Simulation summary

[transition-state theory on PBEsol] a single Mn adatom at a close-packed step of Ta(110) (remark: the same calculation in r2SCAN+rVV10 missed its lab check on barriers; functionals disagree on its spin; the prefactor is assumed, and may be tenfold off): exchange rate per path for step descent at 25 °C = 87000 s⁻¹, exchange rate per path for step descent at 100 °C = 2.7e+06 s⁻¹, exchange rate per path for step descent at 250 °C = 1.4e+08 s⁻¹, exchange rate per path for step descent at 400 °C = 1.2e+09 s⁻¹
[transition-state theory on PBEsol with r2SCAN+rVV10's prefactor] Ir/Ir(111), single adatom at a B-type step with alternating Ir and Sn edge atoms (remark: the same calculation in r2SCAN+rVV10 missed its lab check on barriers; the adatom is metastable, as it's lower once it enters or rearranges the surface; the added element's arrangement is assumed; the prefactor is assumed, and may be tenfold off): exchange rate per path for step descent at 25 °C = 360000 s⁻¹, exchange rate per path for step descent at 100 °C = 8.4e+06 s⁻¹, exchange rate per path for step descent at 250 °C = 3e+08 s⁻¹, exchange rate per path for step descent at 400 °C = 2.2e+09 s⁻¹
[transition-state theory on r2SCAN+rVV10] a single W adatom at an A step (with a square microfacet) of Re(0001) (remark: this method missed its lab check on barriers; the prefactor is assumed, and may be tenfold off): exchange rate per path for step descent at 25 °C = 4.2 s⁻¹, exchange rate per path for step descent at 100 °C = 980 s⁻¹, exchange rate per path for step descent at 250 °C = 490000 s⁻¹, exchange rate per path for step descent at 400 °C = 1.5e+07 s⁻¹
[transition-state theory on r2SCAN+rVV10 with PBEsol's prefactor] a single Nb adatom at a B step (with a triangular microfacet) of Pd(111) (remark: this method missed its lab check on barriers; the adatom is metastable, as it's lower once it enters or rearranges the surface; the slab's magnetism may be an artefact; the prefactor is assumed, and may be tenfold off; only a scale, as the barrier is under 3 kT): exchange rate per path for step descent at 250 °C = 2.6e+11 s⁻¹, exchange rate per path for step descent at 400 °C = 4.8e+11 s⁻¹